Simulation summary

According to SCAN, θ-Al2O3 in C2/m (+1.6% biaxial strain in the (001) plane) has a mean electron effective mass of 0.38 electron masses. According to RPBE, O6PbSrTi2 in P4/mmm (biaxially strained by -1.2% in the (001) plane) (remark: doubtful) has a mean electron effective mass of 0.64 electron masses. According to PBE, quartz-type gallium(III) phosphate has a mean electron effective mass of 0.52 electron masses. At the PBEsol level, ordered Zr0.5Ti0.5O2 in Cmmm (biaxially strained by +2% in the (001) plane) (remark: doubtful) shows a mean electron effective mass of 0.88 electron masses. At the PBEsol level, tetragonal barium titanium oxide (under uniaxial strain of -4.5% in the [001] direction) shows a mean electron effective mass of 0.61 electron masses. Experimentally, unstrained BaTiO3 (P4mm) has an electron mass of 6.5 m_e. At the PBE level, MgZnGa4O8 in F-43m (+1.2% biaxial strain in the (110) plane) shows a mean electron effective mass of 0.24 electron masses. At the r²SCAN level, GaInO4Zn in R3m (at the lattice parameters of GaCdInO4) shows a mean electron effective mass of 0.19 electron masses. As measured, unstrained GaInO4Zn (amorphous) has an electron mass of 0.34 m_e. According to r²SCAN, CdZn3Se2Te2 in Pm (at 0.5 GPa) has a mean electron effective mass of 0.11 electron masses. At the r²SCAN level, YAlZrO5 in Amm2 (at 6 GPa) shows a mean electron effective mass of 0.70 electron masses. According to LDA, MgZnO2 in Cm (+2% biaxial strain in the (010) plane) has a mean electron effective mass of 0.25 electron masses. At the vdW-DF-C09 level, yttrium orthoniobate in Cmmm shows a mean electron effective mass of 0.83 electron masses. At the r²SCAN level, LuGaO3 in C2/m shows a mean electron effective mass of 0.36 electron masses.